Calculated properties

At the r2SCAN+rVV10 level, pristine 4H-SiC(112̄0) slab after HCl adsorption at 3.7 per nm² (1.07 nm² cell) shows an average Bader charge on added Cl atoms coordinated to 1 Si of -0.79 e and a mean Cl-Si bond distance for added Cl coordinated to 1 Si of 2.078 Å.
According to r2SCAN+rVV10, initially clean Ru(101̄0) after adsorption of 2.2 I atoms per nm² (0.92 nm² cell) (remark: r2SCAN+rVV10's magnetism here may be an artefact) has an average Bader charge on added I atoms coordinated to 2 Ru of -0.23 e and a mean I-Ru bond distance for added I coordinated to 2 Ru of 2.668 Å.
At the r2SCAN+rVV10 level, the initially bare GaAs(110) surface at HBr coverage of 0.7 nm⁻² (1.35 nm² cell) shows an average Bader charge on added Br atoms coordinated to 1 Ga of -0.56 e and a mean Br-Ga bond distance for added Br coordinated to 1 Ga of 2.336 Å.
According to r2SCAN+rVV10, (2×1)-reconstructed Ge(100) carrying one H on every dimer atom and 4.7 adsorbed HCl/nm² (1.28 nm² cell) (remark: a rebuilt layer, which a real surface needn't reach) has an average Bader charge on added H atoms coordinated to 1 Ge of -0.30 e and a mean H-Ge bond distance for added H coordinated to 1 Ge of 1.524 Å.